First-principles data

DFT (PBEsol) gives Zn_{Ni} in CuNiP (F4̄3m, #216) (1-in-8 replacement) a substitution energy of 0.7 eV.

r2SCAN meta-GGA predicts that Sn_{P} (next to 3 Ga and 1 In) in As₅Ga₄In₄P₃ (P3m1, #156) (1-in-9 replacement) has a substitution energy of 1.4 eV.

DFT (PBEsol) gives Cd substituting for Cu in TiNiCuZn (F-43m) (1 in 8) a substitution energy of 0.9 eV.

DFT (PBEsol) predicts that Ru_{Ta} in monoclinic Ba₂BiO₆Ta (1-in-4 replacement) has a substitution energy of 7.2 eV.

N12 predicts that F_{O} in ClCuO₂Sr₂ (R3̄m, #166) (1-in-8 replacement) (remark: doubtful: it includes the strain energy of another functional's geometry) has a substitution energy of 0.6 eV.

PET-OMat-S (machine-learned potential) gives Ga_{Ti} in Te₄TiZr (P2/m, #10) (1-in-4 replacement) (remark: doubtful: it includes the strain energy of another functional's geometry) a substitution energy of 2.1 eV.

DFT (PBEsol) gives Cl_{O} (4-fold site) in Cu₃NiO₆ (Cmmm, #65) (1-in-18 replacement) (remark: doubtful) a substitution energy of 1.0 eV.

MACE-MPA-0+D3(BJ) (machine-learned potential) predicts that Cl substituting for Se in Ga2SeS (R3m) (1 in 7) has a substitution energy of -0.3 eV.

HSE06 hybrid DFT predicts that Ta_{V} (site 1 of 3) in MoRuV₆ (P4/mmm, #123) (1-in-24 replacement) has a substitution energy of 0.5 eV.

HSE06 hybrid DFT gives B_{C} (site 2 of 2) in Al₃C₃Hf₄Ti₂ (C2/c, #15) (1-in-6 replacement) a substitution energy of 1.4 eV.

r2SCAN+D3(BJ) gives W_{Sc} (5-fold site) in AlRu₂Sc₈ (Cm, #8) (1-in-24 replacement) a substitution energy of 2.0 eV.

PET-MAD-S 1.6 (machine-learned potential) gives Cs_{Rb} in AgC₂Rb (P4/mmm, #123) (1-in-8 replacement) a substitution energy of 0.1 eV.

SevenNet-l3i5+D3(BJ) (machine-learned potential) predicts that S_{O} (site 2 of 6) in MgO₅ScTa (Amm2, #38) (1-in-30 replacement) (remark: doubtful) has a substitution energy of 4.4 eV.

DFT-LDA predicts that Sn_{P} in LiO₄PZn (I4̄, #82) (1-in-5 replacement) (remark: doubtful: it includes the strain energy of another functional's geometry) has a substitution energy of 7.1 eV.

r2SCAN+rVV10 gives Pd_{Pt} (site 1 of 2) in TiAl3-type Pt₃V (1-in-24 replacement) a substitution energy of 0.1 eV.

SCAN+rVV10 predicts that I_{S} in chalcopyrite CuGaS₂ (1-in-16 replacement) (remark: doubtful: it includes the strain energy of another functional's geometry) has a substitution energy of 2.7 eV.